Task: estimate the PBEsol on HSE06 geometries result for a Mo substitutional (MoC) in carbon (C) [Fd-3m, No. 227] (charge state 0, S = 1, approximately T<sub>d</sub> symmetry).
Answer: N↑ − N↓ summed over all C atoms 0.63 electrons and N↑ − N↓ summed over all Mo atoms 1.37 electrons

Q: What does HSE06 give for a C substitutional on O next to a Ca substitutional on Ga (CO–CaGa) in beta-gallium sesquioxide [C2/m, No. 12] (spin-1/2 center with net charge 0 and roughly C1 symmetry, on the oxygen site surrounded by 3 Ga at 1.91 Å on average and the gallium site surrounded by 6 O at 2.00 Å on average)?
A: The N↑ − N↓ summed over all C atoms is 0.71 electrons, the N↑ − N↓ summed over all Ca atoms is 0.04 electrons, the N↑ − N↓ summed over all Ga atoms is 0.03 electrons and the N↑ − N↓ summed over all O atoms is 0.21 electrons.